DFT results

| formula | symmetry | case | functional | remark | result |
|---|---|---|---|---|---|
| monoclinic HfO$_{2}$ | - | S dopant on an O site complexed with an Al dopant on a Hf site | HSE06 hybrid DFT | the host may rearrange around Al_Hf–S_O(+5); Al_Hf–S_O(+5) may not be converged; a level of Al_Hf–S_O may be missing | total magnetic moment in charge state +5 0 μ_B |
| diamond cubic Si | Fd-3m | Sb on Si's site next to interstitial N | HSE06 hybrid DFT | - | total magnetic moment in charge state +2 0 μ_B; total magnetic moment in charge state +1 1 μ_B; total magnetic moment in charge state 0 0 μ_B |
| α-GaN | - | interstitial N complexed with an In dopant on a Ga site | HSE06 hybrid DFT | - | total magnetic moment in charge state +2 1 μ_B; total magnetic moment in charge state +1 2 μ_B; total magnetic moment in charge state 0 1 μ_B |
| 4H-SiC | - | interstitial F complexed with a Sc dopant on a Si site | HSE06 hybrid DFT | - | total magnetic moment in charge state +1 1 μ_B; total magnetic moment in charge state 0 0 μ_B; total magnetic moment in charge state -2 0 μ_B |
| theta-Al2O3 | C2/m | F on O's site next to a vacancy of O | HSE06 hybrid DFT | - | total magnetic moment in charge state +3 0 μ_B; total magnetic moment in charge state +1 0 μ_B; total magnetic moment in charge state 0 1 μ_B; total magnetic moment in charge state -1 0 μ_B |
| HfZrO$_{4}$ | Pc | Si dopant on a Hf site complexed with a Mg dopant on a Hf site, alloy in an ordered configuration | HSE06 hybrid DFT | some electrons of Mg_Hf–Si_Hf(-4) may be the host's own; Mg_Hf–Si_Hf(-4) may not be converged | total magnetic moment in charge state -4 0 μ_B |